Computed values

formula  system  theory  length of the breaking Pt–C bond [Å]  Mayer bond order (MBO) of the Pt–C bond being broken  length of the breaking H–N bond [Å]  Mayer bond order (MBO) of the H–N bond being broken  length of the forming Pt–N bond [Å]  BO_Mayer(Pt–N) of the forming bond
the transition state of the gas-phase protolysis Pt(CH3)2(cod) + (CH3)3CNH2 → Pt((CH3)3CNH)(CH3)(cod) + CH4  singlet path; cod: 1,5-cyclooctadiene  ωB97X-D3(BJ)  2.49  0.45  1.32  0.35  2.21  0.43